Calculated properties

MACE-MPA-0 (machine-learned potential) run on cubic Nb₆AlSnC₂ (Fm-3m) finished: lowest optical phonon at the zone centre (negative if imaginary) = -67.08 cm⁻¹
MACE-MPA-0 (machine-learned potential) run on TiTaFeRh (F-43m) finished: lowest optical phonon at the zone centre (negative if imaginary) = 127.5 cm⁻¹
GGA-PBEsol run on orthorhombic Hf₃NiC (Cmcm) finished: lowest optical phonon at the zone centre (negative if imaginary) = 77.48 cm⁻¹
PET-OMAD-S (machine-learned potential) run on triclinic Ir₂RhSe₈ (P-1) finished: lowest optical phonon at the zone centre (negative if imaginary) = 79.04 cm⁻¹
PET-OMat-S (machine-learned potential) run on InCuSn8 (C222) finished: lowest optical phonon at the zone centre (negative if imaginary) = -25.48 cm⁻¹
SOGGA run on Co3GaC (Pm-3m) finished: lowest optical phonon at the zone centre (negative if imaginary) = 171.3 cm⁻¹
PET-OMat-S+D3(BJ) (machine-learned potential) run on monoclinic C₁₀H₈Br₂Fe (P2₁), at 3 GPa finished: lowest optical phonon at the zone centre (negative if imaginary) = 48.06 cm⁻¹
GGA-PBEsol run on Al5Sc3 (Cmmm) finished: lowest optical phonon at the zone centre (negative if imaginary) = 91.57 cm⁻¹
MACE-MPA-0 (machine-learned potential) run on tetragonal CrCo₄ (I4/m) finished: lowest optical phonon at the zone centre (negative if imaginary) = 171.1 cm⁻¹
GGA-PBEsol run on orthorhombic LaCoGaSi (Cmcm) finished: lowest optical phonon at the zone centre (negative if imaginary) = 33.89 cm⁻¹
MACE-MPA-0 (machine-learned potential) run on orthorhombic Fe₆Pd₅Ni (Immm) finished: lowest optical phonon at the zone centre (negative if imaginary) = 80.66 cm⁻¹
SevenNet-0+D3(BJ) (machine-learned potential) run on tetragonal carbon dioxide (CO₂) (P4₂/mnm), at 6 GPa finished: lowest optical phonon at the zone centre (negative if imaginary) = 144.2 cm⁻¹